Simulation summary

## AgGa (R-3m)
DFT (r2SCAN) results
net magnetization: 0.00 Bohr magnetons per atom

## Na2PbSe2 (P-3m1)
perturbation theory for the dielectric response (r²SCAN) results
ε∞ (polaron model input): 6.58

## Zr2CoCu (Fm-3m)
DFT (r2SCAN) results
V/N: 17.0 A^3/atom

## Sr3CaPd (Pm-3m)
DFT (r2SCAN) results
α_sol (flat surface): 34 %
plasmonic figure of merit −ε′/ε″ at 633 nm: 1.93
reflectance (633 nm): 75 %
daylight transmittance at a film thickness of 10 nm: 65 %
reflectance contrast between polarisations at 633 nm: 0 points
avg. imaginary dielectric constant from band-to-band transitions (800–2500 nm): 31.0